First-principles data

ordered SnS$_{0.4}$Se$_{0.4}$Te$_{0.2}$ (space group R3m) / GW (G0W0 from r2SCAN) (remark: doubtful) / calculated band gap: 0.33 eV
Cu2 Hg1 S2 Se1 Si1 Te1 (space group Cm), ε = -1.5% along [100], all other strain components zero / PBEsol+D3(BJ) / calculated band gap: 0.44 eV
Cs2Ti2O5 (space group C2/m) / DD-r2SCANH / calculated band gap: 6.53 eV
PbZn3Se3Te (space group R3m), on the lattice of CdZn3Se3Te / HSE12 / calculated band gap: 1.71 eV
In1 Sn1 Y2 (space group Amm2) / N12-SX / calculated band gap: 0.00 eV
magnesium cyanamide (MgCN$_2$) (space group R$\bar{3}$m), ε$_{biax}$ = +0.75% in the (0001) plane / HSE12 / calculated band gap: 5.58 eV
CsTlSiCl5Br (space group Imm2) / HSE06 hybrid DFT / calculated band gap: 4.20 eV
Cu2 Y2 Zn1 (space group Immm) / HSE06 hybrid DFT / calculated band gap: 0.00 eV